{"compound": "Co2P", "space_group": "#225", "lab value": "Co2P (Pnma): density 7.55 g/cm³ (X-ray)", "method": "PBEsol", "density [g/cm³]": 7.474, "mean distance to the nearest neighbour [Å]": 2.206, "lattice constant a [Å]": 5.095, "mean distance from the P site to its 6 nearest neighbours [Å]": 2.206}
{"compound": "ZrGe2", "space_group": "#180", "method": "r2SCAN", "density [g/cm³]": 7.240, "mean distance to the nearest neighbour [Å]": 2.782, "lattice constant a [Å]": 5.152, "lattice constant c [Å]": 7.080, "mean distance from the Zr site to its 10 nearest neighbours [Å]": 2.903}
{"compound": "Pb2Zn2SSe3", "space_group": "R3m", "method": "HSE06", "density [g/cm³]": 5.829, "mean distance to the nearest neighbour [Å]": 2.594, "lattice constant a [Å]": 4.045, "lattice constant c [Å]": 49.09, "mean distance from the Zn site to its 4 nearest neighbours [Å]": 2.467}
{"compound": "InAl2N2As", "space_group": "#156", "method": "r2SCAN", "density [g/cm³]": 4.747, "mean distance to the nearest neighbour [Å]": 2.065, "lattice constant a [Å]": 3.515, "lattice constant c [Å]": 8.884, "mean distance from the As site to its 4 nearest neighbours [Å]": 2.354}
{"compound": "AuPd2CoSn2", "space_group": "#156", "method": "r2SCAN", "density [g/cm³]": 11.91, "mean distance to the nearest neighbour [Å]": 2.663, "lattice constant a [Å]": 4.483, "lattice constant c [Å]": 5.658, "mean distance from the Co site to its 11 nearest neighbours [Å]": 2.825}
{"compound": "Ca5Bi2OSe", "space_group": "#123", "method": "r2SCAN", "density [g/cm³]": 4.874, "mean distance to the nearest neighbour [Å]": 2.790, "lattice constant a [Å]": 4.654, "lattice constant c [Å]": 11.22, "mean distance from the Ca site to its first shell of neighbours [Å]": 2.872}
{"compound": "Zn2SnSiW2O12", "space_group": "P-3", "method": "PBEsol", "density [g/cm³]": 7.494, "mean distance to the nearest neighbour [Å]": 1.882, "lattice constant a [Å]": 4.943, "lattice constant c [Å]": 8.766, "mean distance from the Si site to its 6 nearest neighbours [Å]": 1.803}
{"compound": "Hf2N2Se", "space_group": "#71", "method": "HSE06", "density [g/cm³]": 8.923, "mean distance to the nearest neighbour [Å]": 2.243, "lattice constant a [Å]": 3.559, "lattice constant b [Å]": 4.095, "lattice constant c [Å]": 11.85, "shortest distance from Hf to another atom [Å]": 2.114}
{"compound": "SrMnIn3", "space_group": "Pm-3m", "method": "r2SCAN", "density [g/cm³]": 5.936, "mean distance to the nearest neighbour [Å]": 2.786, "lattice constant a [Å]": 5.145, "mean distance from the In site to its 2 nearest neighbours [Å]": 2.573}
{"compound": "NdAlSi2", "space_group": "P-3m1", "method": "PBEsol", "density [g/cm³]": 4.728, "mean distance to the nearest neighbour [Å]": 2.577, "lattice constant a [Å]": 4.093, "lattice constant c [Å]": 11.01, "mean distance from the Nd site to its 12 nearest neighbours [Å]": 3.175}
{"compound": "TiCo2NiSi5", "space_group": "#156", "method": "r2SCAN", "density [g/cm³]": 5.102, "mean distance to the nearest neighbour [Å]": 2.299, "lattice constant a [Å]": 3.829, "lattice constant c [Å]": 9.354, "mean distance from the Ti site to its 10 nearest neighbours [Å]": 2.583}
{"compound": "Hf5RhRu4", "space_group": "#123", "method": "r2SCAN", "density [g/cm³]": 13.82, "mean distance to the nearest neighbour [Å]": 2.788, "lattice constant a [Å]": 3.237, "lattice constant c [Å]": 16.05, "mean distance from the Ru site to its 8 nearest neighbours [Å]": 2.795}
{"compound": "NaH2PO4", "space_group": "Fdd2", "lab value": "NaH2PO4 (P21/c): density 2.36 g/cm³", "method": "HSE06", "density [g/cm³]": 2.443, "mean distance to the nearest neighbour [Å]": 1.392, "lattice constant a [Å]": 10.03, "lattice constant b [Å]": 10.13, "lattice constant c [Å]": 6.415, "mean distance from the Na site to its 8 nearest neighbours [Å]": 2.616}
{"compound": "CrS2", "space_group": "#227", "method": "rev-vdW-DF2", "density [g/cm³]": 3.726, "mean distance to the nearest neighbour [Å]": 2.339, "lattice constant a [Å]": 9.390, "shortest distance from Cr to another atom [Å]": 2.339}
{"compound": "Nb3Hf2Ta3C8", "space_group": "P2/m", "method": "PBEsol", "density [g/cm³]": 11.77, "mean distance to the nearest neighbour [Å]": 2.229, "lattice constant a [Å]": 5.487, "lattice constant b [Å]": 3.168, "lattice constant c [Å]": 10.51, "β of the conventional cell [°]": 100.1}
{"compound": "TaRh", "space_group": "#62", "method": "r2SCAN", "density [g/cm³]": 14.93, "mean distance to the nearest neighbour [Å]": 2.616, "lattice constant a [Å]": 10.64, "lattice constant b [Å]": 4.375, "lattice constant c [Å]": 5.426, "shortest distance from Rh to another atom [Å]": 2.591}
{"compound": "γ-Nb5Si3", "lab value": "density 7.05 g/cm³ (hexagonal, stabilized by carbon, nitrogen and boron), a = 7.52, c = 5.238 Å (D8_8)", "method": "r2SCAN", "density [g/cm³]": 7.035, "mean distance to the nearest neighbour [Å]": 2.608, "lattice constant a [Å]": 7.552, "lattice constant c [Å]": 5.246, "mean distance from the Nb site to its first shell of neighbours [Å]": 2.946}
{"compound": "Cr2Co3", "space_group": "I4/mmm", "method": "PBEsol", "density [g/cm³]": 9.027, "mean distance to the nearest neighbour [Å]": 2.441, "lattice constant a [Å]": 2.441, "lattice constant c [Å]": 17.33, "mean distance from the Co site to its 12 nearest neighbours [Å]": 2.444}
{"compound": "Cr6InSi", "space_group": "#200", "system": "(001) in-plane biaxial strain of +1%", "method": "r2SCAN", "density [g/cm³]": 7.462, "mean distance to the nearest neighbour [Å]": 2.132, "shortest distance from Si to its first shell of neighbours [Å]": 2.514, "longest distance from Si to its first shell of neighbours [Å]": 2.543, "strain normal to the (001) plane [%]": -0.617}
{"compound": "Cu2In2O2SSe", "space_group": "#99", "method": "r²SCAN+D3(BJ)", "density [g/cm³]": 6.834, "mean distance to the nearest neighbour [Å]": 2.265, "lattice constant a [Å]": 3.812, "lattice constant c [Å]": 8.356, "mean distance from the In site to its 4 nearest neighbours [Å]": 2.167}
{"compound": "Nb2MnSe4", "space_group": "#12", "system": "antiferromagnetic order between adjacent (010) planes", "method": "PBEsol", "density [g/cm³]": 6.926, "mean distance to the nearest neighbour [Å]": 2.559}
{"compound": "3C-SiC", "space_group": "#216", "lab value": "density 3.2 g/cm³ (cubic, 298 K), a = 4.359 Å (β (fcc))", "method": "r2SCAN", "density [g/cm³]": 3.221, "mean distance to the nearest neighbour [Å]": 1.886, "lattice constant a [Å]": 4.356, "shortest distance from Si to another atom [Å]": 1.886}
{"compound": "Mg4Sn3", "space_group": "Immm", "system": "at 1.5 GPa", "method": "r2SCAN", "density [g/cm³]": 4.754, "mean distance to the nearest neighbour [Å]": 3.099, "change in volume [%]": -2.840}
{"compound": "AgCo4Ni3", "space_group": "#12", "method": "r2SCAN", "density [g/cm³]": 9.358, "mean distance to the nearest neighbour [Å]": 2.456, "lattice constant a [Å]": 16.73, "lattice constant b [Å]": 2.547, "lattice constant c [Å]": 4.335, "β of the conventional cell [°]": 92.95}
{"compound": "Cr3Ni", "space_group": "#223", "system": "(001) in-plane biaxial strain of +1%", "method": "r2SCAN", "density [g/cm³]": 7.996, "mean distance to the nearest neighbour [Å]": 2.288, "shortest distance from Ni to its first shell of neighbours [Å]": 2.482, "longest distance from Ni to its first shell of neighbours [Å]": 2.507, "strain normal to the (001) plane [%]": -0.638}
{"compound": "Al2BNP2", "space_group": "#8", "method": "r2SCAN", "density [g/cm³]": 2.801, "mean distance to the nearest neighbour [Å]": 1.852, "lattice constant a [Å]": 11.20, "lattice constant b [Å]": 3.367, "lattice constant c [Å]": 4.867, "β of the conventional cell [°]": 114.6}
{"compound": "Ti4ReCo", "space_group": "Cmmm", "method": "r2SCAN", "density [g/cm³]": 8.084, "mean distance to the nearest neighbour [Å]": 2.623, "lattice constant a [Å]": 4.322, "lattice constant b [Å]": 9.596, "lattice constant c [Å]": 4.325, "mean distance from the Re site to its 8 nearest neighbours [Å]": 2.624}
{"compound": "Ru4CoPt3Al8", "space_group": "#139", "method": "r2SCAN", "density [g/cm³]": 9.886, "mean distance to the nearest neighbour [Å]": 2.541, "lattice constant a [Å]": 8.335, "lattice constant c [Å]": 6.114, "mean distance from the Co site to its 8 nearest neighbours [Å]": 2.517}
{"compound": "AuPt2CoGe2", "space_group": "#187", "method": "PBEsol", "density [g/cm³]": 14.85, "mean distance to the nearest neighbour [Å]": 2.543, "lattice constant a [Å]": 4.290, "lattice constant c [Å]": 5.552, "mean distance from the Au site to its 3 nearest neighbours [Å]": 2.477}
{"compound": "Be2Si2P3As", "space_group": "Pm", "system": "P1 order with 50% unlike pairs", "method": "HSE06", "density [g/cm³]": 2.947, "mean distance to the nearest neighbour [Å]": 2.188, "lattice constant a [Å]": 6.296, "lattice constant b [Å]": 7.286, "lattice constant c [Å]": 6.309, "β of the conventional cell [°]": 109.5}
{"compound": "MgCd2Hg2Se5", "space_group": "R3m", "method": "HSE06", "density [g/cm³]": 6.053, "mean distance to the nearest neighbour [Å]": 2.640, "lattice constant a [Å]": 4.334, "lattice constant c [Å]": 52.87, "mean distance from the Se site to its 4 nearest neighbours [Å]": 2.651}
{"compound": "ZrTi2Pd5", "space_group": "#139", "method": "r2SCAN", "density [g/cm³]": 9.258, "mean distance to the nearest neighbour [Å]": 2.711, "lattice constant a [Å]": 4.729, "lattice constant c [Å]": 23.07}